DFT results

formula & method & remark & result \\
\hline
cubic TiNiSn(110)/orthorhombic MgTi$_{2}$O$_{5}$(001) junction & r2SCAN+rVV10 with HSE06 band edges & - & hole barrier from the film into the substrate 3.56 eV; electron barrier from the substrate into the film -0.29 eV \\
cubic AlAs(110)/trigonal SrMg$_{2}$As$_{2}$(0001) junction & r2SCAN+rVV10 with HSE06 band edges & - & hole barrier from the film into the substrate 0.08 eV; electron barrier from the substrate into the film 0.20 eV \\
tetragonal ZnSnAs$_{2}$(100)/cubic SnF$_{3}$(100) junction & r2SCAN+rVV10 with HSE06 band edges & - & hole barrier from the film into the substrate 2.49 eV; electron barrier from the substrate into the film -0.83 eV \\
tetragonal Sr$_{4}$P$_{2}$O(001)/orthorhombic SrY$_{2}$O$_{4}$(001) junction & r2SCAN+rVV10 with HSE06 band edges & - & hole barrier from the film into the substrate 2.66 eV; electron barrier from the substrate into the film -0.74 eV \\
I-42d CuAlTe2(110) on I-42d CuGaTe2(110) & r2SCAN+rVV10 & - & hole barrier from the film into the substrate -0.22 eV \\
F-43m AlAs(110) on I-42d ZnGeAs2(110), fit 4 & r2SCAN+rVV10 with HSE06 band edges & this method missed its lab check & hole barrier from the film into the substrate -0.64 eV; electron barrier from the substrate into the film 0.31 eV \\
hexagonal MoSe$_{2}$(0001)/rhombohedral Ba$_{3}$P$_{2}$O$_{8}$(0001) junction & r2SCAN+rVV10 with HSE06 band edges & - & hole barrier from the film into the substrate 0.40 eV; electron barrier from the substrate into the film -5.25 eV \\
P-3m1 HfS2(0001) on I-4 InPS4(100) & r2SCAN+rVV10 with HSE06 band edges & - & hole barrier from the film into the substrate 0.63 eV; electron barrier from the substrate into the film -0.99 eV \\